DFT results

With PET-MAD-S 1.6 (machine-learned potential), we obtain for the (11-20) surface of CdHgTe2 (space group P3m1) (4.6 Å film) a surface energy γ of 0.19 J/m^2.

With PBEsol, we obtain for CrRu2Si (space group Fm-3m) (remark: not the ground state) an average volume per atom of 12.5 A^3/atom.

With mBJ, we obtain for a neutral Ge-on-Sn antisite (site 2 of 3) in Sn5Ge7 (space group C2) (24-atom cell) a calculated energy gap between occupied and unoccupied states of 0.137 eV.

Calculations on the (11-20) face of ordered MnS0.5Te0.5 (space group #160) (4.2 Å slab) with PBEsol yield an E_vac − E_VBM of 4.57 eV.

Calculations on the (11-20) surface of wurtzite MgSe (space group P63mc) (10.5 Å film) with optB88-vdW (remark: doubtful: it includes the strain energy of another functional's geometry) yield a surface energy γ of 0.61 J/m^2.

Calculations on Mg2CdZn3O6 (space group R3) with SevenNet-0 (machine-learned potential) yield an average volume per atom of 13.0 A^3/atom.

Calculations on a neutral C self-interstitial (C_i) in Ga4C3 (space group #166) (28 atoms per supercell) with PBEsol yield a maximum atomic displacement in the host lattice of 0.545 angstrom.

Calculations on CdCuSe2 (space group R3m) with r2SCAN yield a density of states within about 0.4 eV of the Fermi energy of 0.546 states/eV per atom.

With PBE+D3(BJ), we obtain for a two-dimensional crystal of TlGaSeTe (space group #160) (thickness of 2 layers) a density of states within about 0.2 eV of the Fermi energy of 0.090 states/eV per atom.

Calculations on ordered SnPI0.75Br0.25 (space group #8) with PBEsol yield a calculated bandgap of 0.33 eV.

With r2SCAN+rVV10, we obtain for the (11-20) face of rhombohedral bismuth (space group #166) (4.6 Å slab) a WF of 4.16 eV. Measurements on Bi (R-3m) find a work function of 4.4 eV (average of many determinations).

With MS2, we obtain for a neutral vacant Ga site (Va_Ga) (site 4 of 5) in InGa5As6 (space group #1) (24 atoms per supercell) (remark: doubtful: the moment doesn't fit the electron count, so bands are partly filled on this k-mesh) a calculated maximum gap around the Fermi energy of 0.334 eV and a calculated energy gap between occupied and unoccupied states of 0.000 eV.